Compound & Symmetry & System & Functional & Remark & Result \\
\hline
BaPb & Cmcm & (100) surface, 7.9 Å film & PBE & - & surface energy 0.61 J/m^2 \\
monoclinic Al$_2$GaScN$_4$ & Pm & - & PBEsol & - & lattice parameter a 5.099 Å; b-axis lattice constant 3.222 Å; lattice constant c 5.631 Å \\
hexagonal AlAg & P$\bar{6}$m2 & - & WC & - & electronic density of states near the Fermi level (within about 0.2 eV) 0.240 states/eV per atom; Fermi velocity averaged over the Fermi surface 9.995 10⁵ m/s \\
CaMgHf2P4 & P4/mmm & Au substituting for Mg, 1 in 8 & rev-vdW-DF2 & doubtful: it includes the strain energy of another functional's geometry & substitutional energy 1.97 eV \\
Cs3Mg3Br7Cl2 & C2/m & - & r2SCAN & - & E$_{form}$ -2.06 eV/atom \\
rhombohedral Al$_4$GaSb$_5$ & R3m & (11$\bar{2}$0)-oriented surface, film thickness 8.7 Å & PBEsol & - & electron affinity 4.20 eV \\
rhombohedral TaTiC$_2$ & R$\bar{3}$m & P$_\text{C}$ defect, on 1 of 14 sublattice sites & PBEsol & - & lattice parameter a 3.132 Å; lattice constant c 15.29 Å; ⟨d⟩ from the doped site to its 6 NNs 2.362 Å; ΔV/V (per-atom volumes) 3.285 % \\
orthorhombic NiSi (nickel monosilicide) & Pmmn & (010)-oriented surface, film thickness 9.9 Å & WC & - & electronic density of states near the Fermi level (within about 0.2 eV) 0.373 states/eV per atom \\
hexagonal NbCrC$_2$ & P$\bar{6}$m2 & (11$\bar{2}$0)-oriented surface, film thickness 8.7 Å & PBEsol & doubtful: it includes the strain energy of another functional's geometry & surface energy 2.91 J/m^2 \\
trigonal Ga$_4$TeSe$_2$S & P3m1 & neutral v$_\text{Ga}$ defect (site 2 of 4), 32-atom cell, μ$_i$ = μ$_i$(pure element) & MACE-MPA-0+D3(BJ) (machine-learned potential) & - & E$_{form}$ 1.25 eV \\
orthorhombic Ga$_4$InP$_5$ & Imm2 & - & PBE & - & m$_h$* (harmonic average over directions) 0.195 m₀; isotropic shear modulus μ (Hill approximation) 46.04 GPa; Hill-averaged Young's modulus 113.8 GPa \\
NiAs-type NiTe & P63/mmc & (10-10) surface, 6.9 Å film & LDA & - & electronic density of states near the Fermi level (within about 0.2 eV) 0.580 states/eV per atom \\